Simulation summary

At the PBEsol level, orthorhombic tantala (010) (space group Cmmm) (d_slab = 13.0 Å) shows a surface energy of 0.74 J/m².

At the LDA level, monoclinic W2MoSi6 (100) (space group C2/m) (d_slab = 17.6 Å) (remark: doubtful: it includes the strain energy of another functional's geometry) shows a surface energy of 2.92 J/m².

According to PET-OMAD-S (machine-learned potential), monoclinic Ba2Ni5Ge4 (100) (space group C2/m) (d_slab = 16.2 Å) has a surface energy of 1.04 J/m².

According to PBEsol, rhombohedral RuNi (10-10) (space group R-3m) (d_slab = 6.0 Å) has a surface energy of 2.92 J/m².

According to PET-OMat-S (machine-learned potential), the (110) surface of HfTaC2 (space group P4/mmm) (9.0 Å film) has a surface energy of 1.40 J/m².

At the PBE level, trigonal InGaAlAs3 (11-20) (space group P3m1) (d_slab = 8.2 Å) (remark: doubtful: it includes the strain energy of another functional's geometry) shows a surface energy of 0.50 J/m².

At the PBEsol level, orthorhombic ZrTi2N3 (001) (space group Immm) (d_slab = 18.6 Å) (remark: doubtful: it includes the strain energy of another functional's geometry) shows a surface energy of 3.13 J/m².

According to PBEsol, orthorhombic HfWO4 (010) (space group Cmmm) (d_slab = 6.9 Å) has a surface energy of 0.95 J/m².

According to PET-OMAD-S (machine-learned potential), rhombohedral ordered In0.8Al0.2As (11-20) (space group R3m) (d_slab = 4.3 Å) has a surface energy of 0.49 J/m².

At the SevenNet-l3i5 (machine-learned potential) level, the (11-20) surface of Ge2SiC (space group R3m) (8.8 Å film) shows a surface energy of 0.76 J/m².

At the WC level, hcp aluminum (10-10) (d_slab = 9.8 Å) (remark: doubtful: it includes the strain energy of another functional's geometry) shows a surface energy of 0.92 J/m². Experiment gives Al (Fm-3m) a mean surface energy of 0.98 J/m² (crystal-vapor).

At the PET-OMat-S (machine-learned potential) level, rhombohedral RuRh (11-20) (space group R-3m) (d_slab = 4.0 Å) shows a surface energy of 2.57 J/m².

At the LDA (VWN) level, the (110) surface of ZrTiN2 (space group P4/mmm) (6.6 Å film) (remark: doubtful: it includes the strain energy of another functional's geometry) shows a surface energy of 1.67 J/m².

According to PBE, hexagonal ordered FeSe0.5Te0.5 (11-20) (space group P-6m2) (d_slab = 7.8 Å) (remark: doubtful: it includes the strain energy of another functional's geometry) has a surface energy of 0.91 J/m².

According to PET-OMat-S (machine-learned potential), hexagonal CoPd (11-20) (space group P-6m2) (d_slab = 8.0 Å) has a surface energy of 1.70 J/m².

According to PBE, the (100) surface of HfTiO4 (space group I-4m2) (3.9 Å film) (remark: doubtful: it includes the strain energy of another functional's geometry) has a surface energy of 0.61 J/m².